First-principles data

Compound & Space group & Functional & Formation energy [eV atom⁻¹] & expt. \\
\hline
Cs3Bi2Br9 & P-3m1 & rev-vdW-DF2 & -1.28 & - \\
ZnBr$_{2}$ & I4$_{1}$/acd, tetragonal & r2SCAN-L & -0.98 & formation enthalpy -328.7 kJ/mol, or -1.136 eV/atom (298 K) \\